Relaxed structures from a DFT study of C on Si's site next to F on O's site in SiO2 (P3221)

They can include metastable forms, forms that only their symmetry keeps from distorting, and reference structures, such as a clean host or a free molecule. Many lattices were held, and may come from another functional. Learned potentials proposed many of the starting structures, and made any amorphous part.

A supercell with the defect (1 C, 1 F, 191 O and 95 Si atoms, charge +1), relaxed in r2SCAN:
288
Lattice="-12.2981 4.2602 -10.8321 2.4596 12.7805 -10.8321 2.4596 -4.2602 -16.2481" pbc="T T T"
O -6.027 11.635 -34.959
Si -3.588 10.768 -32.489
O -7.03 11.036 -31.875
O -2.131 11.042 -31.854
O -4.583 10.283 -31.309
Si -8.529 6.254 -30.695
Si -6.053 10.515 -30.693
Si -1.136 10.533 -30.686
O -9.068 4.874 -30.057
O -6.595 9.123 -30.081
O -1.677 9.155 -30.046
O -8.469 7.369 -29.523
O -3.541 7.376 -29.532
O -6.011 11.617 -29.508
Si -7.521 8.517 -28.904
Si -2.615 8.528 -28.886
Si -5.073 12.776 -28.887
O -6.005 5.417 -28.255
O -8.457 9.68 -28.284
O -3.561 9.667 -28.247
O 1.375 9.68 -28.235
O -9.041 12.189 -27.75
O -9.074 3.654 -27.713
O -6.597 7.917 -27.722
O -1.682 7.912 -27.717
O -4.131 12.175 -27.718
Si -8.532 2.269 -27.082
Si -6.065 6.531 -27.085
Si -1.156 6.53 -27.075
Si -8.543 10.791 -27.12
Si -3.621 10.784 -27.079
O -7.071 2.513 -26.442
O -9.529 6.773 -26.418
O -4.608 6.772 -26.438
O 0.31 6.765 -26.442
O -7.131 11.005 -26.39
O -2.16 11.005 -26.433
O -9.527 1.758 -25.913
O -4.611 1.793 -25.868
O -7.064 6.012 -25.923
O -2.15 6.023 -25.905
O -4.639 10.288 -25.924
O 0.31 10.289 -25.901
O -7.072 14.541 -25.919
Si -6.088 2.013 -25.259
Si -8.518 6.234 -25.269
Si -3.615 6.253 -25.271
Si 1.313 6.25 -25.284
Si -6.088 10.504 -25.257
Si -1.156 10.507 -25.267
Si -8.531 14.787 -25.281
O -9.061 4.847 -24.656
O 0.788 4.854 -24.666
O 3.227 9.128 -24.663
O -9.08 13.398 -24.666
O -4.159 13.369 -24.654
O -6.61 0.62 -24.638
O -4.151 4.866 -24.646
O -6.597 9.109 -24.627
O -1.675 9.117 -24.631
O -6.04 3.129 -24.087
O -1.101 3.111 -24.104
O -8.444 7.328 -24.083
O -3.548 7.357 -24.089
O 1.38 7.352 -24.099
O -6.016 11.611 -24.082
O -1.108 11.621 -24.094
Si -7.537 -0.014 -23.476
Si -9.989 4.25 -23.471
Si -5.081 4.268 -23.466
Si -0.147 4.257 -23.491
Si -7.524 8.493 -23.454
Si -2.614 8.512 -23.463
Si 2.309 8.519 -23.482
Si -5.075 12.767 -23.463
O -1.071 5.423 -22.866
O -8.464 1.13 -22.817
O -3.534 1.16 -22.814
O -5.985 5.436 -22.817
O 3.842 5.418 -22.835
O -8.501 9.624 -22.849
O -3.554 9.66 -22.831
O 1.37 9.662 -22.836
O -6.006 13.918 -22.824
O -9.182 12.086 -22.388
O -6.59 -0.654 -22.333
O -9.046 3.645 -22.306
O -4.146 3.657 -22.297
O 0.784 3.659 -22.312
O -6.581 7.924 -22.27
O -1.685 7.907 -22.279
O 3.265 7.929 -22.317
O -4.117 12.167 -22.303
Si -8.519 2.262 -21.665
Si -3.613 2.279 -21.652
Si -1.141 6.513 -21.682
Si 3.808 6.55 -21.683
Si -8.581 10.756 -21.699
Si -3.618 10.774 -21.662
Si 1.322 10.791 -21.679
Si -6.064 15.044 -21.663
Si 1.298 2.283 -21.645
Si -6.057 6.535 -21.636
O -7.113 11.029 -21.082
O -9.515 15.237 -21.063
O -7.056 2.501 -21.03
O 2.771 2.507 -21.028
O -2.161 2.557 -20.997
O 0.317 6.749 -21.025
O -9.522 6.777 -21.043
O -4.601 6.774 -20.966
O -2.159 10.962 -20.996
O -9.517 1.771 -20.489
O -4.601 1.764 -20.48
O -7.067 6.02 -20.485
O -2.128 5.968 -20.517
O 2.813 6.072 -20.495
O -9.545 10.264 -20.497
O -4.641 10.287 -20.508
O 0.338 10.283 -20.496
O -7.055 14.541 -20.488
O 0.305 1.863 -20.433
Si -6.072 1.987 -19.856
Si -3.581 6.195 -19.859
Si -8.538 6.261 -19.866
Si 1.352 6.292 -19.878
Si -6.119 10.53 -19.904
Si -1.119 10.506 -19.852
Si -8.528 14.769 -19.871
Si -1.167 2.093 -19.817
O -6.63 9.144 -19.253
O 3.22 9.153 -19.258
O -6.608 0.599 -19.236
O -4.128 4.822 -19.226
O -9.074 4.877 -19.235
O 0.874 4.898 -19.202
O -1.585 9.095 -19.185
O -9.051 13.385 -19.228
O -4.142 13.385 -19.228
O -1.675 0.728 -19.138
O -3.513 -1.118 -18.702
O 1.352 -1.133 -18.69
O -10.938 3.118 -18.693
O -6.02 3.092 -18.674
O -1.114 3.268 -18.67
O -8.477 7.369 -18.69
O 1.358 7.393 -18.684
O -1.073 11.621 -18.686
O -6.063 11.651 -18.744
O -3.412 7.257 -18.633
Si 2.296 0.009 -18.053
Si -9.998 4.267 -18.057
Si -0.053 4.293 -18.05
Si -2.485 8.415 -18.05
Si -7.542 8.525 -18.069
Si 2.313 8.555 -18.072
Si -5.07 12.733 -18.078
Si -9.989 12.782 -18.058
Si -2.616 0.032 -18.022
Si -5.082 4.242 -18.049
O -8.469 1.145 -17.419
O -3.594 1.137 -17.368
O 1.373 1.18 -17.418
O -10.936 5.41 -17.413
O -6.003 5.414 -17.435
O -0.912 5.639 -17.443
O -8.474 9.666 -17.418
O 1.361 9.672 -17.405
O -5.958 13.866 -17.359
O -3.345 9.459 -17.218
O -4.109 12.001 -17.004
O -1.677 -0.594 -16.867
O -9.056 3.65 -16.895
O -4.146 3.654 -16.868
O -1.372 7.75 -16.931
O -6.576 7.918 -16.916
O -9.059 12.167 -16.887
O 0.781 12.183 -16.887
O 0.778 3.679 -16.832
C -0.684 6.688 -16.726
Si -8.532 2.266 -16.254
Si -6.074 6.53 -16.267
Si -8.53 10.783 -16.251
Si -1.151 -1.983 -16.236
Si -3.633 2.269 -16.217
Si 1.314 2.262 -16.222
Si -10.993 6.529 -16.246
Si -3.564 10.718 -16.211
Si 1.306 10.804 -16.243
O 0.212 6.743 -15.819
O 0.313 -1.739 -15.607
O -7.07 2.501 -15.611
O -2.154 2.507 -15.612
O -4.599 6.749 -15.626
O -9.526 6.761 -15.616
O -7.062 11.011 -15.619
O 2.77 11.039 -15.616
O -2.141 11.079 -15.55
O 2.647 6.017 -15.211
O 0.301 1.765 -15.07
O -7.064 6.037 -15.09
O -9.527 10.278 -15.081
O -4.604 10.256 -15.071
O 0.31 10.281 -15.078
O -4.614 1.794 -15.026
F -2.251 5.921 -14.969
Si 1.222 6.261 -14.539
Si 1.309 -2.264 -14.446
Si -6.098 1.99 -14.425
Si -1.17 1.984 -14.44
Si -3.706 6.237 -14.392
Si -8.531 6.258 -14.446
Si -6.07 10.512 -14.443
Si -1.138 10.53 -14.406
O 0.628 4.927 -13.902
O -1.703 0.599 -13.818
O -9.051 4.869 -13.813
O -4.246 4.86 -13.785
O -6.598 9.128 -13.807
O -1.693 9.134 -13.811
O 1.254 7.452 -13.464
O 1.369 -1.163 -13.263
O -10.925 3.112 -13.273
O -1.118 3.094 -13.264
O -8.469 7.37 -13.274
O -3.56 7.371 -13.268
O -6.079 3.081 -13.229
O -1.06 11.617 -13.22
Si -0.195 4.263 -12.657
Si 2.233 8.524 -12.712
Si -2.632 -0.005 -12.637
Si -5.151 4.234 -12.594
Si -9.986 4.262 -12.639
Si -7.535 8.52 -12.637
Si -2.621 8.526 -12.632
Si -0.139 12.796 -12.615
O -3.559 1.147 -11.995
O 1.378 1.147 -12.008
O -10.919 5.416 -12.005
O -6.07 5.393 -11.961
O -1.12 5.395 -11.986
O -3.557 9.668 -11.993
O 1.325 9.672 -12.038
O 0.829 3.67 -11.557
O -1.686 -0.611 -11.474
O -9.053 3.646 -11.472
O -4.175 3.64 -11.455
O -6.6 7.912 -11.466
O -1.683 7.902 -11.476
O 0.811 12.19 -11.456
Si 1.318 2.288 -10.864
Si -3.625 2.261 -10.823
Si -6.089 6.53 -10.81
Si -1.164 6.522 -10.822
Si 1.309 10.78 -10.85
O 0.327 -1.737 -10.222
O -7.06 2.502 -10.195
O -2.161 2.518 -10.197
O -4.609 6.749 -10.205
O 0.31 6.754 -10.213
O 0.303 1.822 -9.694
O 0.314 10.279 -9.678
O -4.607 1.748 -9.647
O -2.15 6.025 -9.645
Si 1.314 -2.241 -9.045
Si -6.073 1.994 -9.019
Si -1.156 2.017 -9.034
Si -3.622 6.253 -9.023
Si 1.293 6.259 -9.025
O -1.673 0.62 -8.405
O -4.15 4.868 -8.39
O 0.738 4.893 -8.375
O 1.363 7.383 -7.866
O -6.015 3.11 -7.848
O -1.106 3.115 -7.848
Si -2.607 0.012 -7.231
Si -5.078 4.26 -7.214
Si -0.18 4.266 -7.2
O -3.551 1.153 -6.597
O -1.128 5.391 -6.531
O 0.776 3.653 -6.05
O -4.139 3.651 -6.047
Si -3.608 2.264 -5.421
O -2.144 2.502 -4.787
O -4.598 1.753 -4.249
O 0.313 1.771 -4.237
Si -1.154 2.005 -3.609
O -1.685 0.621 -2.972

A supercell with the defect (1 C, 192 O and 95 Si atoms), relaxed in r2SCAN:
288
Lattice="-12.2981 4.2602 -10.8321 2.4596 12.7805 -10.8321 2.4596 -4.2602 -16.2481" pbc="T T T"
O -5.899 11.579 -35.025
Si -3.609 10.782 -32.498
O -7.066 11.024 -31.858
O -2.146 11.018 -31.863
O -4.605 10.282 -31.325
Si -8.533 6.286 -30.672
Si -6.069 10.518 -30.69
Si -1.156 10.515 -30.688
O -6.597 9.134 -30.056
O -9.057 4.899 -30.036
O -1.696 9.136 -30.05
O -8.475 7.412 -29.506
O -3.56 7.37 -29.516
O -6.004 11.627 -29.514
Si -7.511 8.541 -28.861
Si -2.624 8.519 -28.877
Si -5.065 12.785 -28.899
O -6.003 5.398 -28.26
O 1.37 9.671 -28.252
O -8.358 9.723 -28.165
O -3.561 9.661 -28.225
O -9.046 3.603 -27.743
O -6.572 7.898 -27.716
O -1.68 7.906 -27.718
O -9.049 12.194 -27.691
O -4.098 12.189 -27.748
Si -8.509 2.238 -27.072
Si -6.057 6.508 -27.089
Si -1.152 6.522 -27.079
Si -3.587 10.81 -27.086
Si -8.479 10.847 -27.005
O -2.114 11.022 -26.466
O -7.058 2.522 -26.426
O -9.534 6.768 -26.434
O -4.6 6.751 -26.446
O 0.315 6.755 -26.447
O -7.064 11.181 -26.287
O -9.521 1.753 -25.907
O -7.063 5.997 -25.932
O -2.142 6.029 -25.899
O 0.333 10.278 -25.903
O -4.588 10.375 -25.896
O -7.129 14.51 -25.931
Si -6.056 2.014 -25.266
Si -8.51 6.283 -25.28
Si -3.607 6.264 -25.268
Si 1.307 6.257 -25.27
Si -1.136 10.513 -25.282
Si -8.583 14.772 -25.297
Si -5.988 10.69 -25.17
O -1.67 9.125 -24.656
O -9.119 13.396 -24.651
O -6.572 0.625 -24.639
O -9.049 4.92 -24.609
O -4.132 4.882 -24.628
O 0.777 4.872 -24.634
O 3.229 9.143 -24.636
O -6.536 9.323 -24.513
O -4.17 13.263 -24.5
O -8.386 7.446 -24.167
O -6.001 3.123 -24.094
O -1.098 3.117 -24.104
O -3.562 7.392 -24.108
O 1.361 7.373 -24.1
O -1.086 11.625 -24.107
O -8.515 15.901 -24.143
O -5.811 11.781 -23.962
Si -7.511 -0.021 -23.495
Si -9.99 4.27 -23.47
Si -5.07 4.275 -23.46
Si -0.163 4.267 -23.465
Si -2.623 8.547 -23.484
Si 2.298 8.524 -23.467
C -4.986 12.782 -23.47
Si -7.502 8.587 -23.45
O -5.815 13.781 -22.978
O -3.554 9.736 -22.906
O -8.479 1.103 -22.849
O -3.559 1.157 -22.839
O -6.01 5.425 -22.833
O -1.092 5.428 -22.835
O 3.848 5.423 -22.847
O -8.506 9.671 -22.804
O 1.36 9.667 -22.823
O -4.171 12.303 -22.438
O -6.595 -0.615 -22.304
O -9.056 3.626 -22.32
O -4.134 3.662 -22.292
O 0.766 3.65 -22.293
O -6.588 7.929 -22.286
O -1.711 7.93 -22.295
O 3.242 7.914 -22.304
O -9.106 12.181 -22.305
Si -3.67 10.887 -21.779
Si -5.988 14.875 -21.771
Si -8.535 2.236 -21.689
Si -3.61 2.27 -21.666
Si 1.302 2.268 -21.653
Si -6.07 6.536 -21.659
Si -1.163 6.545 -21.666
Si 3.771 6.528 -21.67
Si -8.575 10.804 -21.656
Si 1.284 10.79 -21.661
O -7.07 2.489 -21.058
O -2.227 11.117 -21.08
O -9.513 15.247 -21.059
O -2.146 2.501 -21.03
O 2.763 2.514 -21.014
O -4.607 6.743 -21.013
O -9.522 6.755 -21.032
O 0.302 6.782 -21.028
O -7.125 11.066 -21.012
O -7.06 14.385 -20.651
O -4.665 10.378 -20.61
O -9.537 1.753 -20.516
O -4.607 1.767 -20.496
O 0.307 1.756 -20.484
O -7.066 6.021 -20.496
O -2.148 6.023 -20.492
O 2.765 6.019 -20.509
O -9.553 10.283 -20.482
O 0.23 10.308 -20.536
Si -6.078 1.999 -19.879
Si -1.158 1.997 -19.853
Si -8.526 6.26 -19.857
Si 1.305 6.262 -19.867
Si -6.094 10.553 -19.886
Si -1.235 10.572 -19.913
Si -8.477 14.713 -19.935
Si -3.609 6.242 -19.844
O -6.615 0.614 -19.255
O -1.758 9.184 -19.271
O -1.706 0.623 -19.21
O -9.048 4.878 -19.209
O -4.116 4.856 -19.185
O 0.771 4.878 -19.235
O 3.25 9.124 -19.211
O -6.587 9.155 -19.24
O -9.039 13.365 -19.243
O -4.106 13.377 -19.198
O -3.558 -1.152 -18.686
O 1.365 -1.142 -18.698
O -10.903 3.1 -18.682
O -6.025 3.114 -18.708
O -1.092 3.113 -18.686
O -8.457 7.388 -18.701
O -3.552 7.367 -18.683
O 1.386 7.361 -18.684
O -5.999 11.636 -18.69
O -1.145 11.672 -18.731
Si 2.309 -0.006 -18.05
Si -0.156 4.265 -18.059
Si -7.521 8.539 -18.067
Si -2.625 8.534 -18.068
Si -9.981 12.784 -18.062
Si -2.632 0 -18.04
Si -9.97 4.249 -18.039
Si -5.088 4.246 -18.04
Si 2.312 8.516 -18.042
Si -5.065 12.777 -18.043
O -8.459 1.143 -17.414
O -3.587 1.123 -17.385
O 1.376 1.134 -17.393
O -10.918 5.388 -17.402
O -6.018 5.415 -17.429
O -1.098 5.407 -17.421
O -8.465 9.676 -17.418
O -3.565 9.666 -17.406
O 1.352 9.659 -17.43
O -6.007 13.93 -17.422
O -1.682 -0.61 -16.883
O -9.027 3.634 -16.873
O 0.791 3.655 -16.899
O -6.587 7.92 -16.899
O -1.661 7.92 -16.919
O -9.055 12.175 -16.883
O -4.149 12.167 -16.86
O 0.728 12.154 -16.903
O -4.222 3.602 -16.834
Si -1.143 -1.993 -16.251
Si -6.074 6.53 -16.259
Si -1.156 6.532 -16.26
Si 1.277 10.779 -16.267
Si -8.549 2.233 -16.223
Si -3.689 2.216 -16.197
Si 1.305 2.271 -16.247
Si -10.99 6.518 -16.248
Si -8.532 10.789 -16.244
Si -3.616 10.78 -16.236
O 0.323 -1.756 -15.623
O -2.225 2.487 -15.57
O 0.311 6.749 -15.624
O -9.529 6.76 -15.61
O -4.612 6.756 -15.616
O -7.065 11.015 -15.611
O -2.148 11.017 -15.612
O 2.738 11.034 -15.64
O -7.121 2.402 -15.498
O 0.28 1.783 -15.096
O -7.069 6.025 -15.089
O -2.158 6.029 -15.091
O 2.784 6.044 -15.053
O -9.532 10.3 -15.069
O -4.603 10.277 -15.059
O 0.302 10.267 -15.082
O -4.681 1.662 -15.034
Si 1.311 -2.261 -14.447
Si -1.176 2.002 -14.44
Si -8.532 6.246 -14.447
Si -3.623 6.242 -14.446
Si 1.304 6.253 -14.447
Si -6.072 10.514 -14.437
Si -1.157 10.51 -14.44
Si -6.124 1.895 -14.331
O -1.677 0.607 -13.806
O -9.055 4.855 -13.823
O -4.166 4.855 -13.816
O 0.781 4.863 -13.814
O -6.599 9.123 -13.814
O -1.696 9.127 -13.809
O 1.376 -1.133 -13.29
O -1.098 3.116 -13.271
O -8.468 7.355 -13.271
O -3.557 7.353 -13.27
O 1.327 7.366 -13.273
O -1.086 11.626 -13.271
O -6.007 3.049 -13.206
Si -9.968 4.197 -12.66
Si -2.616 0.001 -12.641
Si -5.078 4.238 -12.627
Si -0.154 4.261 -12.639
Si -7.53 8.507 -12.645
Si -2.629 8.513 -12.639
Si 2.254 8.524 -12.643
Si -0.154 12.78 -12.636
O 1.363 1.143 -11.988
O -3.552 1.152 -12.006
O -6.016 5.389 -11.995
O -1.087 5.414 -12.002
O -3.563 9.661 -11.997
O 1.319 9.671 -12.005
O -10.851 5.335 -11.937
O -8.998 3.458 -11.601
O -1.671 -0.6 -11.476
O 0.779 3.648 -11.468
O -4.123 3.654 -11.458
O -6.59 7.901 -11.479
O -1.69 7.91 -11.469
O 0.781 12.176 -11.461
Si -3.598 2.263 -10.83
Si 1.308 2.266 -10.826
Si -6.064 6.519 -10.837
Si -1.157 6.528 -10.832
Si 1.303 10.784 -10.832
O 0.277 -1.769 -10.163
O -7.047 2.415 -10.214
O -2.129 2.496 -10.209
O -4.601 6.758 -10.204
O 0.3 6.775 -10.19
O -7.056 6.032 -9.658
O -2.148 6.021 -9.658
O -4.577 1.757 -9.645
O 0.322 1.765 -9.646
O 0.317 10.292 -9.647
Si 1.308 -2.271 -9.022
Si -6.049 1.974 -9.023
Si -1.148 1.996 -9.025
Si -3.612 6.259 -9.025
Si 1.287 6.265 -9.015
O -1.686 0.612 -8.396
O -4.143 4.875 -8.39
O 0.759 4.878 -8.389
O -6.017 3.117 -7.877
O -1.102 3.111 -7.855
O 1.362 7.379 -7.846
Si -2.646 0.01 -7.242
Si -5.085 4.264 -7.227
Si -0.165 4.258 -7.216
O -3.563 1.168 -6.595
O -1.093 5.408 -6.569
O 0.781 3.639 -6.061
O -4.157 3.656 -6.049
Si -3.621 2.272 -5.416
O -2.156 2.504 -4.783
O -4.611 1.76 -4.243
O 0.308 1.764 -4.245
Si -1.158 1.998 -3.614
O -1.681 0.613 -2.975

A supercell with the defect (1 F, 191 O and 96 Si atoms, charge +1), relaxed in r2SCAN:
288
Lattice="-12.2981 4.2602 -10.8321 2.4596 12.7805 -10.8321 2.4596 -4.2602 -16.2481" pbc="T T T"
O -6.011 11.63 -34.937
Si -3.616 10.787 -32.496
O -7.069 11.023 -31.858
O -2.149 11.017 -31.861
O -4.608 10.28 -31.324
Si -8.531 6.254 -30.69
Si -6.072 10.515 -30.69
Si -1.17 10.52 -30.676
O -9.063 4.868 -30.056
O -6.601 9.13 -30.056
O -1.683 9.127 -30.051
O -8.471 7.369 -29.52
O -3.552 7.368 -29.521
O -6.013 11.63 -29.52
Si -7.533 8.518 -28.886
Si -2.621 8.517 -28.88
Si -5.072 12.777 -28.887
O -8.471 9.671 -28.252
O 1.375 9.675 -28.253
O -6.013 5.411 -28.248
O -3.553 9.67 -28.248
O -9.05 3.656 -27.707
O -6.598 7.913 -27.715
O -1.681 7.908 -27.714
O -9.068 12.167 -27.712
O -4.138 12.172 -27.715
Si -8.528 2.269 -27.073
Si -6.07 6.527 -27.078
Si -1.155 6.524 -27.076
Si -8.528 10.775 -27.076
Si -3.611 10.786 -27.079
O -7.063 2.499 -26.442
O -9.525 6.763 -26.444
O -4.606 6.763 -26.443
O 0.311 6.76 -26.446
O -7.072 11.026 -26.436
O -2.148 11.021 -26.442
O -9.526 1.759 -25.908
O -7.065 6.021 -25.909
O -2.148 6.017 -25.907
O -4.608 10.281 -25.91
O 0.312 10.277 -25.913
O -7.07 14.541 -25.921
Si -6.069 1.994 -25.272
Si -8.528 6.255 -25.276
Si -3.613 6.255 -25.273
Si 1.305 6.252 -25.275
Si -6.07 10.514 -25.272
Si -1.151 10.512 -25.276
Si -8.502 14.775 -25.243
O -6.599 0.608 -24.639
O -9.061 4.869 -24.646
O -4.141 4.87 -24.639
O 0.777 4.867 -24.64
O -6.6 9.13 -24.639
O -1.679 9.128 -24.639
O 3.24 9.127 -24.642
O -9.072 13.397 -24.642
O -4.14 13.391 -24.639
O -6.01 3.108 -24.103
O -1.091 3.105 -24.105
O -8.471 7.369 -24.104
O -3.551 7.371 -24.103
O 1.368 7.368 -24.106
O -6.006 11.628 -24.101
O -1.087 11.625 -24.101
Si -7.535 -0.001 -23.47
Si -9.99 4.258 -23.475
Si -5.075 4.259 -23.469
Si -0.158 4.257 -23.47
Si -7.535 8.518 -23.469
Si -2.613 8.518 -23.469
Si 2.307 8.514 -23.474
Si -5.072 12.78 -23.469
O -8.472 1.147 -22.832
O -3.541 1.135 -22.816
O -6.011 5.407 -22.832
O -1.098 5.404 -22.837
O 3.829 5.41 -22.839
O -8.474 9.668 -22.836
O -3.54 9.671 -22.825
O 1.372 9.667 -22.836
O -6.016 13.925 -22.835
O -6.599 -0.609 -22.299
O -4.136 3.645 -22.304
O 0.777 3.649 -22.299
O -9.052 3.653 -22.305
O -6.6 7.91 -22.298
O -1.678 7.912 -22.296
O 3.239 7.91 -22.299
O -9.055 12.17 -22.298
O -4.131 12.175 -22.298
Si -8.52 2.27 -21.67
Si -3.609 2.265 -21.659
Si 1.306 2.266 -21.659
Si -6.07 6.524 -21.665
Si -1.156 6.519 -21.668
Si 3.771 6.523 -21.669
Si -8.53 10.779 -21.664
Si -3.615 10.787 -21.661
Si 1.316 10.782 -21.673
Si -6.071 15.04 -21.665
O -7.059 2.501 -21.031
O -2.146 2.503 -21.025
O 2.77 2.5 -21.026
O -9.521 6.763 -21.03
O -4.607 6.761 -21.028
O 0.31 6.753 -21.036
O -7.065 11.017 -21.034
O -2.153 11.027 -21.003
O -9.524 15.275 -21.031
O -2.154 -2.49 -20.468
O -9.518 1.775 -20.494
O -4.603 1.759 -20.489
O 0.31 1.755 -20.492
O -7.064 6.017 -20.493
O -2.148 6.019 -20.494
O 2.775 6.011 -20.5
O -9.525 10.277 -20.494
O -4.607 10.283 -20.49
O 0.321 10.269 -20.496
O -7.063 14.54 -20.491
Si -6.068 1.994 -19.857
Si -1.153 1.994 -19.855
Si -3.614 6.247 -19.861
Si 1.307 6.234 -19.877
Si -8.525 6.258 -19.86
Si -6.075 10.514 -19.861
Si -1.149 10.463 -19.881
Si -8.529 14.774 -19.857
O -6.6 0.609 -19.225
O -1.684 0.604 -19.228
O -9.065 4.874 -19.226
O -4.141 4.864 -19.225
O 0.779 4.861 -19.225
O -6.599 9.131 -19.223
O -1.673 9.102 -19.217
O 3.261 9.128 -19.233
O -9.058 13.388 -19.226
O -4.134 13.387 -19.22
O 1.379 -1.159 -18.666
O -3.564 -1.144 -18.68
O -10.938 3.108 -18.679
O -6.013 3.107 -18.685
O -1.093 3.106 -18.684
O -8.47 7.37 -18.688
O -3.556 7.36 -18.685
O 1.373 7.361 -18.709
O -6.021 11.636 -18.697
O -1.047 11.57 -18.665
Si -2.618 0.003 -18.051
Si -9.989 4.261 -18.054
Si -5.076 4.257 -18.052
Si -0.155 4.255 -18.051
Si -7.534 8.52 -18.052
Si 2.335 8.482 -18.09
Si -9.993 12.779 -18.055
Si -5.089 12.783 -18.06
Si 2.311 0.005 -18.042
Si -2.623 8.502 -18.046
O 1.383 9.66 -17.454
O -8.472 1.146 -17.419
O 1.366 1.148 -17.412
O -3.551 1.153 -17.416
O -10.943 5.394 -17.408
O -6.012 5.407 -17.416
O -1.087 5.41 -17.416
O -8.473 9.667 -17.417
O -3.547 9.668 -17.424
O -6.015 13.934 -17.421
O -1.679 -0.61 -16.887
O -9.057 3.65 -16.885
O -4.139 3.651 -16.881
O 0.781 3.651 -16.88
O -6.597 7.91 -16.884
O -1.679 7.91 -16.875
F 0.836 12.108 -16.942
O -9.059 12.17 -16.885
O -4.148 12.169 -16.895
Si -8.519 2.265 -16.255
Si -3.638 10.782 -16.256
Si -1.151 -1.992 -16.246
Si -3.61 2.267 -16.246
Si 1.308 2.265 -16.243
Si -10.984 6.522 -16.245
Si -6.069 6.524 -16.249
Si -1.153 6.519 -16.243
Si 1.359 10.624 -16.198
Si -8.534 10.784 -16.249
O 0.313 -1.761 -15.611
O -7.065 2.5 -15.609
O -2.147 2.5 -15.61
O -9.524 6.752 -15.61
O -4.605 6.76 -15.613
O 0.31 6.77 -15.607
O -7.07 11.022 -15.614
O -2.174 11.037 -15.614
O 2.763 11.024 -15.588
O -4.604 1.758 -15.075
O 0.312 1.761 -15.073
O -7.063 6.019 -15.077
O -2.148 6.014 -15.075
O 2.768 6.016 -15.08
O -9.53 10.277 -15.08
O -4.618 10.271 -15.082
O 0.252 10.309 -15.123
Si 1.309 -2.266 -14.442
Si -6.066 1.994 -14.441
Si -1.152 1.995 -14.441
Si -3.614 6.249 -14.442
Si 1.306 6.25 -14.442
Si -8.523 6.255 -14.439
Si -6.081 10.514 -14.441
Si -1.21 10.525 -14.43
O -1.68 0.612 -13.8
O -9.053 4.869 -13.805
O -4.139 4.865 -13.804
O 0.778 4.868 -13.806
O -6.605 9.128 -13.807
O -1.691 9.128 -13.808
O 1.367 -1.152 -13.271
O -10.925 3.122 -13.267
O -6.01 3.107 -13.27
O -1.095 3.109 -13.269
O -8.472 7.369 -13.27
O -3.553 7.363 -13.27
O 1.371 7.373 -13.278
O -1.09 11.635 -13.275
Si -2.617 -0.003 -12.636
Si -9.983 4.272 -12.627
Si -5.077 4.259 -12.635
Si -0.159 4.258 -12.637
Si -7.538 8.521 -12.634
Si -2.624 8.511 -12.629
Si 2.303 8.514 -12.627
Si -0.153 12.784 -12.633
O -3.557 1.139 -11.99
O 1.369 1.143 -12.001
O -10.929 5.414 -11.998
O -6.013 5.407 -11.999
O -1.093 5.407 -12
O -3.55 9.67 -12.002
O 1.366 9.67 -12.006
O -1.687 -0.612 -11.456
O -9.052 3.649 -11.465
O -4.145 3.643 -11.461
O 0.774 3.646 -11.465
O -6.599 7.91 -11.467
O -1.675 7.909 -11.469
O 0.786 12.167 -11.475
Si -3.62 2.259 -10.829
Si 1.321 2.265 -10.841
Si -6.073 6.525 -10.831
Si -1.151 6.522 -10.831
Si 1.309 10.782 -10.829
O 0.308 -1.753 -10.185
O -7.06 2.49 -10.207
O -2.155 2.483 -10.182
O -4.607 6.76 -10.2
O 0.313 6.756 -10.197
O 0.323 1.754 -9.664
O -7.066 6.016 -9.66
O -2.148 6.016 -9.663
O 0.309 10.278 -9.665
O -4.596 1.749 -9.637
Si 1.32 -2.257 -9.031
Si -6.077 1.993 -9.029
Si -1.126 2.026 -9.036
Si -3.613 6.257 -9.03
Si 1.31 6.255 -9.027
O -1.645 0.62 -8.364
O -4.142 4.869 -8.396
O 0.781 4.868 -8.391
O -6.016 3.108 -7.861
O 1.368 7.368 -7.857
O -1.083 3.11 -7.848
Si -2.69 0.041 -7.329
Si -5.078 4.258 -7.231
Si -0.146 4.268 -7.213
O -1.091 5.406 -6.578
O -3.513 1.071 -6.472
O -4.122 3.609 -6.092
O 0.786 3.645 -6.049
Si -3.61 2.279 -5.365
O -2.139 2.508 -4.76
O 0.308 1.745 -4.252
Si -1.139 1.999 -3.589
O -1.686 0.6 -2.993
